## HfTi2ZrO8 (space group P422)
PBEsol results
V/N: 10 A^3/atom